With Meep, on r2SCAN, we obtain for intermetallic LiBa2Ag3Bi4 (P-4m2) a wire-grid PER at 365 nm of 27.1 dB and an optical transmission through the wire-grid polarizer (WGP) at 365 nm of 65 %. With Meep, on r2SCAN, we obtain for Ti4Mn2Si5 (Ibam) a wire-grid PER at 365 nm of 28.9 dB and an optical transmission through the wire-grid polarizer (WGP) at 365 nm of 65 %. With Meep, on r2SCAN with the gap of HSE06, we obtain for pyrochlore Mn2Y2O7 a wire-grid PER at 365 nm of 13.6 dB and an optical transmission through the wire-grid polarizer (WGP) at 365 nm of 77 %. Calculations on the yttrium nickel silicide YNiSi (P4/nmm) with Meep, on r2SCAN yield a wire-grid PER at 365 nm of 24.6 dB and an optical transmission through the wire-grid polarizer (WGP) at 365 nm of 66 %. Calculations on the magnesium copper silicide Mg6Cu16Si7 (Fm-3m) with Meep, on r2SCAN yield a wire-grid PER at 365 nm of 30.6 dB and an optical transmission through the wire-grid polarizer (WGP) at 365 nm of 70 %.